Within PBEsol, neutral Ga on the Sb site in RhGaSb (F-43m) (24-atom cell, chemical potentials of the pure elements) is found to have a defect formation energy of 0.20 eV.